Computed values

formula  symmetry  system  functional  result
SnBiBS4  #4  silicon incorporated on the boron sublattice (SiB), in the growth that favours it most  r2SCAN+rVV10 with HSE06 band edges  formation energy with Fermi level at valence band top (charge +1) -0.18 eV; formation energy with Fermi level at valence band top (charge 0) 1.07 eV; formation energy with Fermi level at valence band top (charge -1) 2.65 eV
(0001) AlPt2Sr surface  #166  Sr-terminated, with 3 Pt beneath  r2SCAN  work function 2.0 eV
Ga5As3Se3  Pmm2  Cr on Ga's site, site 2g at 0 0.34 0.01  r2SCAN+rVV10 with HSE06 band edges  unpaired electrons (charge +1) 2; unpaired electrons (charge 0) 3; unpaired electrons (charge -1) 4
(311) Nowotny–Juza lithium zinc nitride surface  -  terminated by a half layer of Li, with N beneath, from the bulk band edges  HSE06  ionization energy 3.6 eV